1. SrZn2 (P6/mmm), In substituting for Zn, 1 in 24: r²SCAN a 4.510 Å, lattice parameter c 4.320 Å, mean dopant–neighbour distance over the 3 closest atoms 2.702 Å, relative variation of the volume per atom 1.198 %
2. Au3Cu12Zn10Ag2 (Fmm2), middle pair: r²SCAN a 11.42 Å, unit-cell parameter b 11.31 Å, lattice parameter c 11.23 Å, shortest Ag···Ag pair distance d_min 3.812 Å
3. Hf2TaS4Se2 (P3m1): rVV10 a 3.626 Å, lattice parameter c 17.98 Å
4. monoclinic Cu₄Ag₅ (C2/m), nickel dopant on a silver site (site 2 of 3), 1 out of 20: r²SCAN a 4.075 Å, unit-cell parameter b 4.052 Å, lattice parameter c 15.95 Å, mean dopant–neighbour distance over the 13 closest atoms 2.772 Å, relative variation of the volume per atom -1.357 %
5. orthorhombic ordered Mg₀.₇₅Cd₀.₂₅O (Pmn2₁), mercury dopant on a cadmium site, 1 out of 4: r²SCAN a 6.705 Å, unit-cell parameter b 5.799 Å, lattice parameter c 5.296 Å, mean dopant–neighbour distance over the 4 closest atoms 2.265 Å, relative variation of the volume per atom 0.519 %
6. monoclinic VNbSb₄ (Cm), hafnium dopant on a niobium site, 1 out of 6: r²SCAN a 10.18 Å, unit-cell parameter b 3.651 Å, lattice parameter c 8.268 Å, mean dopant–neighbour distance over the 9 closest atoms 2.955 Å, relative variation of the volume per atom 0.662 %
7. cubic Ir₃Cr (Pm3̄m), silicon dopant on a chromium site, 1 out of 8: r²SCAN a 3.804 Å, mean dopant–neighbour distance over the 12 closest atoms 2.705 Å, relative variation of the volume per atom -0.129 %
8. Mg5Ga2 (C2/c), Cd substituting for Ga, 1 in 8: GGA-PBEsol a 9.192 Å, unit-cell parameter b 13.61 Å, lattice parameter c 5.991 Å, mean dopant–neighbour distance over the 10 closest atoms 2.962 Å, relative variation of the volume per atom 1.097 %
9. Hf2Ta2C3 (R3m): r²SCAN a 3.203 Å, lattice parameter c 31.05 Å, volumetric mass density 13.63 g/cm3, mean NN distance 2.220 Å, shortest interatomic distance 2.144 Å
10. Al₂MnGe, (001) thin film, film thickness ~8 Å, plane indexed on the ordered lattice: GGA-PBEsol a 3.817 Å, unit-cell parameter b 7.642 Å, mean NN distance 2.455 Å, distance between the outermost atomic planes 6.415 Å
11. rhombohedral Ni₂PtCo₄ (R3m): r²SCAN a 2.556 Å, lattice parameter c 43.05 Å, volumetric mass density 11.21 g/cm3, mean NN distance 2.474 Å, shortest interatomic distance 2.455 Å
12. tetragonal ZnRuSrP (P4/nmm): r²SCAN a 3.969 Å, lattice parameter c 11.21 Å, volumetric mass density 5.359 g/cm3, mean NN distance 2.664 Å, shortest interatomic distance 2.317 Å
13. triclinic V₄Ag₂O₁₁ (P1̄): HSE a 15.61 Å, unit-cell parameter b 3.517 Å, lattice parameter c 9.589 Å
14. Pt2In3 (P-3m1), Zr substituting for In (6-fold site), 1 in 18: r²SCAN a 4.586 Å, lattice parameter c 5.569 Å, mean dopant–neighbour distance over the 6 closest atoms 2.772 Å, relative variation of the volume per atom 0.487 %
15. orthorhombic Al₃InSc₂N₆ (Pmm2): HSE a 3.018 Å, unit-cell parameter b 4.364 Å, lattice parameter c 9.124 Å
16. monoclinic SnPd₆As (C2/m): GGA-PBEsol a 7.679 Å, unit-cell parameter b 4.443 Å, lattice parameter c 7.611 Å, volumetric mass density 11.31 g/cm3, mean NN distance 2.606 Å, mean Sn–neighbor distance (14 nearest neighbors) 2.901 Å